## 4H-carborundum in P6_3mc, No. 186, substitutional Zr on the Si site (Zr_Si), polytype 4H, quasicubic silicon site, 1×10^20 charge-neutral defects per cm³, mean over all directions
r2SCAN + T-matrix and Boltzmann transport results
remark: this method missed its lab check
kL (T = 200 K): 259 W/(m·K)
kL (T = 400 K): 126 W/(m·K)
kL (T = 600 K): 87.1 W/(m·K)